DFT results

[PBEsol on r2SCAN+rVV10 geometries] slab model of the orthorhombic Pca21 HfO2 (111) surface (free-standing, 6 cation layers), polar axis c, 1×2 cell, with 2 × (OH⁻ added on the positive face and H⁺ added on the negative face), doped with 2 La for Hf and 1 O vacancy per 90 Å² cell, dopants in the outermost cation layer at the polarization's negative face (remark: the same calculation in r2SCAN+rVV10 missed its lab check; includes a lasting rearrangement of the host): segregation energy E_seg relative to the centre of the film (negative if favourable) = -1.629 eV per La